Computed values

formula	space group	case	method	remark	result
La replacing Hf in the Mo(110)/m-HfO2(010)/Mo(110) MIM stack	-	8.0 Å from the electrode's outer plane at interface 1, in the monoclinic HfO2, at a site bonded to 7 O, 9.4×10¹³ per cm²	LAK	one site in one model; not checked against measurements	defect formation energy at the Fermi energy of the electrode relative to double-hcp lanthanum and hcp hafnium 1.32 eV
wurtzite Zn0.67Mg0.33O doped with Li on 4.17% of cation sites and charge-compensated by vacancies on 2.08% of the O sites	-	stress-free, one quasi-random Zn30Mg16Li2O47 cell, uniform polarization reversal through the layered hexagonal structure	DFT (PBEsol)	the same calculation in r2SCAN+rVV10 missed its lab check; real films switch at far lower fields	intrinsic coercive field for forward switching, from the steepest slope of the energy path 10.8 MV/cm; backward-switching intrinsic Ec, from the steepest gradient of the energy–polarization path 10.0 MV/cm
non-crystalline In–Ga–Zn oxide with [In]:[Ga]:[Zn] = 2:3:1	-	O atom (of those within 4 Å) whose 1s level changes most at an O vacancy (charge 0)	r2SCAN with half a core hole	such values missed their lab check; a learned potential made the glass; some sites may ionize in a larger cell; some sites include a lasting rearrangement of the glass	site-to-site variation in the centroid shift of the oxygen K-edge absorption spectrum (1σ, 32 sites) 0.28 eV; average shift in the center of gravity of the O K-edge absorption relative to the same atom without the defect (6 sites with 2 In and 1 Ga nearest neighbors) -0.06 eV; centroid shift of the O K-edge X-ray absorption, same atom with versus without the defect, mean over 3 sites bonded to 2 In, 1 Ga and 1 Zn 0.05 eV; average shift in the center of gravity of the O K-edge absorption relative to the same atom without the defect (3 sites with 3 In and 1 Zn nearest neighbors) -0.12 eV; average shift in the center of gravity of the O K-edge absorption relative to the same atom without the defect (5 sites with 1 In and 2 Ga nearest neighbors) -0.14 eV; centroid shift of the O K-edge X-ray absorption, same atom with versus without the defect, mean over 4 sites bonded to 1 In, 1 Ga and 1 Zn -0.19 eV
Cu(dmap)2 adsorbed on Al-terminated θ-CuAl2(001) precovered with 5.5 CH3 per nm²	-	1.83 nm² cell, dmap: 1-dimethylamino-2-propoxide	rev-vdW-DF2	this method missed its lab check on clean surfaces; the surface itself rearranges; the layer rearranges into a higher form than its reference, and a lower one may exist; a bond is so stretched that an adsorbate may be little more than its pieces; the clean surface was searched harder than the layer	adsorption energy relative to that on the clean surface (positive = destabilized) 1.22 eV
rutile titanium dioxide	P42/mnm	Mn(Ti) center, net spin 3 μB at charge 0 and 4 μB at charge -1	DFT (r2SCAN)	depends on the cell's size; such values missed their lab check	relaxation energy in charge state 0, from the equilibrium geometry of charge state -1 0.83 eV; Huang–Rhys S of the final charge state 0 after a vertical transition at the geometry of charge state -1 19; effective phonon energy ħΩ in charge state 0, along the 0/-1 configuration coordinate 36 meV; relaxation energy in charge state -1, from the equilibrium geometry of charge state 0 0.70 eV; Huang–Rhys S of the final charge state -1 after a vertical transition at the geometry of charge state 0 16; effective phonon energy ħΩ in charge state -1, along the 0/-1 configuration coordinate 34 meV
B_W substitutional defect in amorphous W4N	-	mean over sites	PBEsol on r2SCAN geometries	not checked against measurements; a learned potential made the glass	substitutional defect formation energy (bulk B and bulk W reservoirs) 0.66 eV
amorphous In-Ga-Zn oxide (In:Ga:Zn = 1:3:2)	-	Zn atom (bonded to 4 O; 2.52 Å from the defect) at an O vacancy holding two H (charge +2; as one H on metal and a hydroxyl; the missing O was bonded to 2 Ga and 2 Zn; nearest metals Zn at 1.5 Å, Ga at 1.9 Å, Zn at 2.2 Å, Ga at 2.3 Å and Ga at 3.3 Å)	LAK on r2SCAN geometries	such values missed their lab check; a learned potential made the glass	⁶⁷Zn NQCC (C_Q) 15.3 MHz
bare Cu(111)	-	O atom (bonded to C; one of 3 alike) of intact adsorbed tricarbonyl(1,3-cyclohexadiene)ruthenium, coverage 1.14 per nm²	r2SCAN ΔSCF on r2SCAN+rVV10 geometries	not checked against measurements; partly dissociated, with a bond stretched by over 18%; at best metastable, as a reacted form is lower	core-level O 1s binding-energy shift (relative to O bonded to C in gaseous Ru(chd)(CO)3, after adding the adsorbate-free surface's work function) -2.40 eV; initial-state part of the O 1s shift (relative to O bonded to C in gaseous Ru(chd)(CO)3, after adding the adsorbate-free surface's work function) 0.23 eV; final-state (screening) part of the O 1s shift (relative to O bonded to C in gaseous Ru(chd)(CO)3, after adding the adsorbate-free surface's work function) -2.63 eV
RuSi	Pm-3m	in compression along [100], other stresses relaxed	DFT (r2SCAN)	not checked against measurements; approximate; only a few wavevectors were tested	true stress at the onset of the first instability (soft phonon mode) 81.9 GPa; nominal compressive strain at the onset of instability 11.8 %
ZrC (zirconium carbide)	Fm-3m	Mo diffusing by the vacancy mechanism, on Zr's site, paired with a vacancy of Zr	DFT (r2SCAN)	not checked against measurements; a lower path may be missing; activation energies built on it missed their lab check	activation energy for migration in three dimensions 5.67 eV; highest transition-state energy among the impurity hops, referenced to the ground-state impurity–vacancy complex 5.67 eV
amorphous indium gallium oxide with an atomic In:Ga ratio of 1:2	-	Ga atom (neighbours O at 1.83, 1.83 and 1.84 Å; H at 1.60 Å; nearest metal Ga at 3.10 Å; 1.6 Å from the defect) at an O vacancy holding one H (charge +1; as H on metal; the missing O was bonded to 1 In and 2 Ga; nearest metals Ga at 1.7 Å, In at 2.0 Å, Ga at 2.6 Å, Ga at 3.3 Å and In at 3.4 Å)	HSE06 ΔSCF on r2SCAN geometries	not checked against measurements; a learned potential made the glass; without the cell's charged background, about 0.2 eV higher per unit of positive charge	ΔEB(Ga 2p) with respect to the pristine-film Ga average 0.10 eV
diamond cubic silicon	-	In(Si)–Pt(Si) complex, charge 0, spin 1/2, about Cs symmetry, nucleus: Pt with 3 Si at 2.32 to 2.34 Å and 1 In at 2.63 Å, part of the defect, 2.34 Å from the atom with the most spin	PBEsol on HSE06 geometries	transition-metal guests' couplings missed their lab check; much of the isotropic part may be the PAW potential's error; the orbital term is left out, and may be large	isotropic ¹⁹⁵Pt hyperfine coupling constant A_iso -80.4 MHz
CaF2 (calcium fluoride)	Fm-3m	Ca-vacancy-assisted migration of Ca-site Cd, path: the lowest for long-range travel, charge -2	DFT (r2SCAN)	a rival form or path lies close; not checked against measurements	activation volume for migration (positive when the barrier increases with pressure) 10.5 Å3; dE_m/dε for in-plane biaxial strain, (001) plane (ε > 0 in tension, min. over orientations) -163 meV/%; biaxial strain sensitivity of the activation energy for migration, (001) plane, tension positive, signed maximum over orientations 17 meV/%; lower limit over orientations of the slope of hopping barrier versus tensile strain, uniaxial loading along [110] -59 meV/%; maximum strain derivative of the migration barrier over orientations, uniaxial stress along [110] (tensile strain positive) 68 meV/%
amorphous indium gallium oxide with an atomic In:Ga ratio of 3:1	-	O atom (bonded to 4 In; 2.98 Å from the defect) at an O vacancy (charge 0; the missing O was bonded to 3 In; nearest metals In at 1.6 Å, In at 1.8 Å, In at 2.3 Å, Ga at 3.6 Å and In at 3.8 Å)	DFT (r2SCAN)	not checked against measurements; a learned potential made the glass; with the core hole its sign may differ	initial-state O 1s core-level shift (CLS) from the mean O binding energy in the defect-free film 0.34 eV; change in the atom's initial-state O 1s binding energy on introducing the defect -0.03 eV
α-cristobalite SiO2(101) with 4.9 single silanols per nm²	-	Cl atom (bonded to 2 Ga) of intact adsorbed Ga2Cl6, coverage 0.61 per nm²	PBEsol ΔSCF on r2SCAN+rVV10 geometries	its lab check passed, but had no case like this; partly dissociated, with a bond stretched by over 18%	Cl 2p3/2 BE (vs. E_vac of the adsorbate-free surface, one-point calibration to experiment) 205.82 eV
4H-silicon carbide	-	B(C)–F(i) complex, 4H polytype, charge +2, Cs symmetry, local vibrational mode: the highest of 2, mainly a stretch of F-B	DFT (r2SCAN)	-	Δω_harm (¹¹B→¹⁰B at defect B) 33.9 1/cm
Br/graphene (one Br atom, pristine free-standing sheet)	-	at the transition state for passing through	HSE06-D3(BJ) on r2SCAN+rVV10 geometries	bonds of the sheet break open	total spin moment Ms 1 μ_B
amorphous indium gallium oxide with an atomic In:Ga ratio of 1:1	-	O atom (neighbours Ga at 1.84 Å (which has 4 O), In at 2.07 Å (5 O), In at 2.24 Å (6 O)), defect-free, quenched sample 6	LAK ΔSCF on r2SCAN geometries	not checked against measurements; a learned potential made the glass	ΔEB(O 1s) with respect to the pristine-film O average 0.02 eV
non-crystalline In–Ga–Zn oxide with [In]:[Ga]:[Zn] = 2:1:3	-	O atom (bonded to 3 In and 1 Zn; 3.27 Å from the defect) at an O vacancy (charge 0; the missing O was bonded to 2 In and 2 Zn; nearest metals Zn at 1.4 Å, In at 1.8 Å, Zn at 1.9 Å, In at 2.5 Å and In at 3.5 Å)	DFT (r2SCAN)	such values missed their lab check; a learned potential made the glass	¹⁷O quadrupole coupling C_Q (eQV_zz/h) 1.29 MHz; asymmetry parameter of the nuclear quadrupole interaction 0.86
reaction Ru(CH2CHCHCH2)(PhEt)* → Ru(CH2CHCHCH)(PhEt)* + H* on Ru(10-11)	-	PhEt: ethylbenzene	r2SCAN+rVV10//rev-vdW-DF2	the same calculation in rev-vdW-DF2 missed its lab check	transition-state energy referenced to the vapor-phase reactant -5.34 eV
GaN(10-10), with one F on each top Ga and one H on each top N	-	O atom (in Cl2MoO2; bonded to Mo, and to Ga of the surface) of reacted MoO2Cl2 (turned into Cl2FMoO2 (with F from the slab, on F and Ga)), coverage 1.01 per nm²	r2SCAN ΔSCF on r2SCAN+rVV10 geometries	not checked against measurements; other products may be lower	O 1s core-electron binding energy shift (ΔCEBE) relative to O bound to Mo in an isolated MoO2Cl2 molecule -1.37 eV; initial-state term of ΔEB(O 1s) relative to O attached to Mo in MoO2Cl2 gas 0.02 eV; final-state contribution to the O 1s core-level shift relative to O bonded to Mo in gas-phase MoO2Cl2 -1.39 eV
SiH3SiHSiH3* on Si-terminated RhSi(011) (MnP prototype, b < a < c) at a preadsorbed Cl coverage of 8.8 nm⁻²	-	1.58 nm² cell	rev-vdW-DF2	this method missed its lab check on clean surfaces; an adsorbed state may be short-lived; an adsorbate has partly split	adsorption energy relative to that on the clean surface (positive = destabilized) 0.22 eV
reaction MoCp(CO)2(NO)* → MoCp(CO)2* + NO* on Mo(321) precovered with 1.8 (Cp) per nm²	-	1.67 nm² cell	optB88-vdW//rev-vdW-DF2	the same calculation in rev-vdW-DF2 missed its lab check on clean surfaces' barriers; an adsorbed state may be short-lived; the saddle has no imaginary mode on a rigid slab	reaction barrier measured from the adsorbed reactant 0.94 eV
amorphous SiO2 with one OH group to six Si (modelled as Si36O75H6)	-	reaction Si-O + HBr → Si-Br + H-O of one molecule with one Si-O bond, at one 1.61 Å bond picked as typical, with the attacked Si bonded to 4 O, and the leaving O to 2 Si at an angle of 170° to the bond	r2SCAN+rVV10	this method missed its lab check on reaction energies; the glass is a bond-switching model; the attacked bond doesn't fully break	energy of reaction from the separated gas molecule and glass, negative when energetically favored 1.27 eV
otherwise pristine AlN(10-10) surface	-	reaction NH3(g) + C2H5* → NH2* + C2H6(g) (exchange with a surface group; the molecule's H atom bonds to the surface group's C atom, and the rest of the molecule stays on the surface) at a surface Al atom, a neighbouring N bears H, 1.23 nm² cell	transition-state theory on RPBE//r2SCAN+rVV10	not checked against measurements	log10(r/s⁻¹) per free site from the gas at 1 Torr and 1100 °C 2.2; log10(r/s⁻¹) per free site from the gas at 1 Torr and 1350 °C 2.3; log10(r/s⁻¹) per free site from the gas at 1 Torr and 1600 °C 2.5; log10 of the rate constant (s⁻¹) for reaction from the adsorbed state at 1100 °C 8.0; log10 of the rate constant (s⁻¹) for reaction from the adsorbed state at 1350 °C 8.8; log10 of the rate constant (s⁻¹) for reaction from the adsorbed state at 1600 °C 9.4
MoC (molybdenum monocarbide)	P-6m2	Be diffusing by the vacancy mechanism, on C's site, paired with a vacancy of C, rich limits set by the pure elements or spontaneous vacancies, ignoring other compounds	PBEsol on r2SCAN geometries	the same calculation in r2SCAN missed its lab check; diffusion in real samples may be far faster	activation energy of diffusion with equilibrium vacancies, Mo-rich 3.59 eV; activation energy of diffusion with equilibrium vacancies, C-rich 4.04 eV
AlSc	Pm-3m	freestanding 1.18 nm (100) film, 7 atomic layers, both faces Al-terminated	DFT (r2SCAN)	-	Fermi-level DOS per atom 0.309 states/(eV atom)
c-boron phosphide	-	Ta(i) center, charge +1, no free-carrier scattering, 1e20 defects/cm³	PBEsol (partly with r2SCAN force constants) + T-matrix and Boltzmann transport	the same calculation in r2SCAN missed its lab check on dopants that give free carriers; from a small supercell, whose images affect the defect strongly	200 K lattice thermal conductivity 105 W/(m·K); 400 K lattice thermal conductivity 62.0 W/(m·K); 600 K lattice thermal conductivity 49.0 W/(m·K)
β-Si3N4(0001) with 6.0 NH2 and 6.0 NH per nm²	-	etch step (*N)2(*NH)Si(NH2) + HCl(g) + H2O(g) → (*N)2(*NH)SiCl + H2O(g) + NH3(g) (HCl replacing NH2, with H2O as the proton's relay), 1.50 nm² cell	transition-state theory on rev-vdW-DF2//r2SCAN+rVV10	r2SCAN+rVV10 missed its lab check on barriers; a higher saddle may lie on the way; the saddle covers only a later part of the step	log10 of the rate constant (s⁻¹) from the adsorbed state at 25 °C -19.3; log10 of the rate constant (s⁻¹) from the adsorbed state at 250 °C -5.1; log10 of the rate constant (s⁻¹) from the adsorbed state at 600 °C 2.6
amorphous Al2O3 with 7.2 OH per nm²	-	Hf atom (bonded to 4 O, and to 3 O of the surface) of intact adsorbed Hf(OiPr)4, coverage 0.45 per nm²	PBEsol ΔSCF on r2SCAN+rVV10 geometries	its lab check passed, but had no case like this; one small patch, and a learned potential made the glass; the surface is metastable, as it has a lower form; its calibration, in a metal, may not carry over; less sure for a transition metal in a compound	Hf 4f7/2 BE (vs. E_vac of the adsorbate-free surface, one-point calibration to experiment) 20.85 eV
CH2NCH2 adsorbed on Al/Cu-terminated η2-CuAl (001) (b < c < a axis convention)	-	-	rev-vdW-DF2	-	sum of net atomic Bader charges over the adsorbate -1.46 e; adsorption-induced work function change at a coverage of one adsorbate per 1.23 nm² -0.08 eV; upper end of the adsorbate's harmonic vibrational spectrum 3003 1/cm
extra germanium atom in phosphosilicate glass with a 1:8 P-to-Si ratio	-	charge +3, Fermi level at mid-gap, mean over cells' lowest sites	DFT (r2SCAN)	not checked against measurements; the glass is a bond-switching model	solution energy relative to bulk Ge 7.17 eV; incorporation energy relative to an isolated Ge atom 3.29 eV